Q: What does LAK + Boltzmann transport with a constant relaxation time give for orthorhombic intermetallic SrPdGa3 (space group No. 63) (r2SCAN structure, axes c < a < b) (remark: the same calculation in r2SCAN missed its lab check on Hall coefficients for a constant mean free path; a component's sign depends on the scattering that is assumed)?
A: The ordinary low-field Hall coefficient RH for B ∥ a at 295 K (negative for electrons) is 2.01 ×10⁻¹⁰ m³/C, the low-field ordinary Hall constant at 295 K for a field applied along the b direction (positive if hole-like) is 0.497 ×10⁻¹⁰ m³/C, the RH (ordinary, B → 0, B ∥ c, T = 295 K, negative if electron-like) is -2.27 ×10⁻¹⁰ m³/C and the 295 K ordinary Hall coeff. (low field, avg. over directions, − for electrons, + for holes) is 0.079 ×10⁻¹⁰ m³/C.

Task: estimate the PW6B95-D3(BJ)//ωB97X-D3(BJ) result for the gas-phase silylation Al(CH3CH(CH3)O)(CH3)2 + SiH4 → Al(CH3CH(CH3)O)(SiH3)(CH3) + CH4 (remark: not checked against measurements).
Answer: ΔrH(298 K) -8.5 kJ mol⁻¹

Q: What does LDA on r2SCAN geometries give for slip by 1/2[1-10] on (111) in cubic BAs (space group No. 216) (in the shuffle set, under 3% compressive strain along the plane's normal, counting the work against that constant stress) (remark: not checked against measurements)?
A: The unstable stacking fault energy γ_usf with relaxation only normal to the slip plane is 3226 mJ/m².

Q: What does r2SCAN+rVV10 give for an antipolar Pbca ZrO2 (100) slab in vacuum (6 cation layers) (indexed on a 10.1 × 5.3 × 5.1 Å cell, at -1.5% biaxial strain, bare) (remark: not checked against measurements)?
A: The eff. coordination no., cation layer 1 from the surface, avg. of both faces is 5.5, the eff. coordination no., cation layer 2 from the surface, avg. of both faces is 6.8 and the eff. coordination no., cation layer 3 from the surface, avg. of both faces is 6.9.

Q: What does r2SCAN meta-GGA give for an O atom (bonded to 3 In and 1 Ga; 3.84 Å from the defect) at interstitial H (charge -1; as a hydroxyl; nearest metals In at 2.7 Å, In at 2.7 Å, In at 2.7 Å, In at 2.8 Å and In at 2.9 Å) in amorphous oxide of In and Ga in the atomic ratio 3:1 (remark: not checked against measurements; a learned potential made the glass; it may ionize in a larger cell; metals trap two of the electrons, and in HSE06 such forms are almost never as stable as charge +1; without the cell's charged background, about 0.2 eV higher per unit of positive charge; with the core hole its sign may differ)?
A: The O 1s binding energy shift in the initial-state approximation, relative to the O mean in the pristine film is 0.45 eV and the O 1s binding energy shift without final-state effects, relative to the same atom in the absence of the defect is 0.34 eV.

Q: What does HSE06 on r2SCAN geometries give for an In atom (with a share of the trapped electrons; neighbours O at 2.13, 2.17 and 2.20 Å; nearest metal Zn at 2.58 Å; 2.58 Å from the defect) at interstitial H (charge -1; as a hydroxyl; nearest metals Ga at 2.4 Å, Zn at 2.5 Å, Zn at 2.5 Å, In at 2.6 Å and In at 3.1 Å) in reduced-density amorphous InGaZnO4 (ρ = 5.24 g cm⁻³) (remark: such values missed their lab check, which had only other elements; a learned potential made the glass; metals trap two of the electrons, and in HSE06 such forms are almost never as stable as charge +1; includes a lasting rearrangement of the glass)?
A: The ¹¹⁵In NMR quadrupolar coupling parameter C_Q is -358 MHz and the quadrupole asymmetry parameter η is 0.56.

Q: What does PBEsol on r2SCAN+rVV10 geometries give for a periodic (101) heterostructure of rutile-structured TiO2 and ZrO2 (1 and 1 cation planes in turn, stress-free, space group Pc, the ideal rutile cell's axes) (remark: this method missed its lab check)?
A: The aa component of the electronic dielectric tensor is 5.72, the optical dielectric constant along the b axis is 5.89 and the c-axis electronic dielectric constant is 6.64.

Q: What does r2SCAN meta-GGA give for tetragonal (P42/nmc) HfO2 with Zr on 75% of the cation sites (stress-free, one quasi-random Zr24Hf8O64 cell) (remark: not checked against measurements)?
A: The average high-frequency dielectric constant ε∞ is 4.99.

Task: estimate the r2SCAN meta-GGA result for diffusion of interstitial Mg in CuAu-I ordered InGaAs2 (space group No. 115) (an ordered alloy, path: the lowest for long-range travel within one plane, charge +2) (remark: a rival form or path lies close; not checked against measurements).
Answer: ΔVm (> 0 if the migration barrier rises under compression) 3.3 Å³, slope of migration energy vs. tensile biaxial strain in the (001) plane -18 meV/%, minimum strain derivative of the migration barrier over orientations, for tensile strain under uniaxial stress along [100] of the tetragonal cell -15 meV/% and highest slope of migration energy versus tensile strain among orientations, uniaxial stress along [100] (tetragonal axes) -3 meV/%

Task: estimate the RPBE//r2SCAN+rVV10 result for the removal of one surface atom as HfCl4(g) on amorphous HfO2 with 6.7 OH/nm² after adsorption of 6.7 HCl/nm² (1.20 nm² cell) (remark: not checked against measurements; a rebuilt layer, which a real surface needn't reach; an upper bound; one patch of a glass that a learned potential made).
Answer: energy required for removal at the least strongly held site found, any ligands being taken from the surface 0.67 eV

Task: estimate the rev-vdW-DF2//r2SCAN+rVV10 result for the reaction C4H12NOSi* + H* → C4H13NOSi at a full inhibitor layer of bis(dimethylamino)dimethylsilane (bound by SiMe2(NMe2)2 + H* → SiC4H12N* + C2H7N; 0.7 per nm²) on methylated a-SiO2 slab modeling SiOCH, bearing 2.8 Si-CH3 groups and 1.4 OH groups per nm² (1.45 nm² cell) (remark: r2SCAN+rVV10 missed its lab check on layers' densities and losses; from a constrained structure, not a true saddle; one patch of a glass that a learned potential made; the products lie above the transition state; the saddle may be that of another motion; the slab may have a lower form).
Answer: barrier height 5.35 eV

Q: What does r2SCAN+rVV10 give for the reaction SiH3(g) + Cl* → SiH3Cl(g) (abstraction by a radical) at a surface Si atom that is rebonded to a step on chlorine-terminated Si(001)-2×1 surface with SB steps in the rebonded configuration (4.73 nm² cell)?
A: The R(Si-Cl) in the transition-state geometry, new bond is 2.11 angstrom, the transition-state interatomic distance of the Si–Cl bond broken in the reaction is 2.67 angstrom and the lower bound on ν‡ (imaginary mode, absolute value) is 111 1/cm.